Computed values

With PBEsol on HSE06 geometries, we obtain for Ga on Al's site next to a vacancy of Al in wurtzite AlN (P63mc) (charge -1, spin 1, about C1 symmetry, nucleus: Al with 4 N at 1.86 to 1.89 Å, 3.8 Å from the atom with the most spin, mean of 2 alike) (remark: the isotropic part lacks core polarization) an a_iso(²⁷Al) of -10.9 MHz and an axial part b of the aluminum-27 hyperfine interaction (A∥ = A_iso + 2b) of 0.55 MHz.

Calculations on the La_Al-Si_Al complex in α-Al2O3 (No. 167) (charge 0, spin 1/2, about C1 symmetry, nucleus: Al with 6 O at 1.71 to 2.05 Å, 3.91 Å from the atom with the most spin) with DD-PBE0 on HSE06 geometries (remark: this charge is never the stable one; the isotropic part lacks core polarization) yield an a_iso(²⁷Al) of 47.4 MHz and an axial part b of the aluminum-27 hyperfine interaction (A∥ = A_iso + 2b) of 2.68 MHz.